## Co2CuNi2 in C2/m
PBEsol+DMFT results
maximum PM-phase persistent d-shell moment: 0.861 μB
maximum short-time (τ = 0) d-shell moment: 1.639 μB
quasiparticle mass enhancement factor m*/m_b: 2.245

## NbSc2Zn in P4/mmm, lattice fixed to that of Sc2ZrZn
HSE06 results
D(E) averaged from about 0.2 eV below to about 0.2 eV above E_F: 0.639 states/eV per atom
Fermi velocity averaged over the Fermi surface: 3.864 10⁵ m/s